## TaMoS2Se2 (P3m1), -4.5% biaxial strain in the (0001) plane
PBE+D3(BJ) results
strain perpendicular to the (0001) plane: 1.387 %

## Nd2AlGaO6 (R-3), +3% biaxial strain in the (0001) plane
DFT-PBEsol results
strain perpendicular to the (0001) plane: -1.904 %

## Cd₄Mg₂S₇Zn (No. 166), +1% biaxial strain in the (0001) plane
DFT-PBE results
strain perpendicular to the (0001) plane: -0.733 %

## ScRuP (P-62m), +2% biaxial strain in the (0001) plane
DFT-PBE results
strain perpendicular to the (0001) plane: -1.389 %